DFT results

[PET-MAD-S 1.6 (machine-learned potential)] ordered InP0.4As0.6 (C2): Debye temperature derived from elastic moduli = 247.7 K
[DFT-PBEsol] RuFeSr2O6 (Fm-3m) (remark: doubtful): Debye temperature derived from elastic moduli = 536.0 K